Q: What does DFT (r2SCAN) give for polar orthorhombic (Pca21) ZrO₂ with Al on 12.5% of the cation sites and compensating vacancies on 3.12% of the O sites ((111) thin film under 0% biaxial strain, one quasirandom Zr₂₈Al₄O₆₂ supercell) (remark: not checked against measurements; the polar phase is strongly distorted)?
A: The lattice parameter a is 5.271 Å, the b-axis lattice constant is 5.012 Å and the c-axis length is 5.096 Å.